First-principles data

Compound & Space group & System & Functional & Remark & Result \\
\hline
hexagonal BN & - & H_i, C_3v-like configuration, net charge 0, electron spin 1/2, measured cell parameters & PBEsol on HSE06 geometries & this charge is never the stable one & net spin on all the B atoms 0.13 electrons; net spin on all the H atoms 0.39 electrons; net spin on all the N atoms 0.49 electrons \\
α-quartz SiO2 & P3221 & B on Si's site next to N on O's site, charge 0, spin 1, about C1 symmetry & DD-PBE0 on HSE06 geometries & the ground state is unsure; HSE06, which gave the structure, may spread the hole too far & net spin on all the B atoms -0.02 electrons; net spin on all the N atoms 1.81 electrons; net spin on all the O atoms 0.20 electrons; net spin on all the Si atoms 0.01 electrons \\
β-Si3N4 & - & B_Si-C_Si associate, q = 0, S = 1/2, approximately C1 symmetry & HSE06 & - & net spin on all the B atoms 0.00 electrons; net spin on all the C atoms 0.00 electrons; net spin on all the N atoms 0.98 electrons; net spin on all the Si atoms 0.02 electrons \\
diamond cubic Si & Fd-3m & B on Si's site next to Zn on Si's site, charge 0, spin 1/2, about Cs symmetry & r2SCAN on HSE06 geometries & the ground state is unsure; probably depends on the cell's size & net spin on all the B atoms 0.01 electrons; net spin on all the Si atoms 0.89 electrons; net spin on all the Zn atoms 0.10 electrons \\